First-principles data

CuFeF5 in P2/m | DFT-PBE | average volume per atom 15.3 Å³/atom
Th$_{2}$C in Pmmn | DFT-r2SCAN | average volume per atom 24.0 Å³/atom
RbTaF6 in Fm-3m | DFT-PBE | average volume per atom 27.3 Å³/atom
Ba4Fe3TiO12 in Im-3 | r²SCAN+U | average volume per atom 12.6 Å³/atom